compound; space group; system; method; result
orthorhombic Ba₂SmCu₃O₇; Pmmm; -1% biaxial strain in the (001) plane; GGA-PBEsol; "electronic density of states near the Fermi level (within about 0.4 eV) 0.637 states/eV per atom; electron spin polarization in an energy window around E_F 55.84 %; maximum local spin moment 4.883 μ_B; total energy per atom referenced to zero strain 2.499 meV per atom; average in-plane normal stress (+ tensile, − compressive) -3.215 GPa"
orthorhombic Ti₂TaWAl₈; Imm2; -; GGA-PBEsol; electronic density of states near the Fermi level (within about 0.4 eV) 0.496 states/eV per atom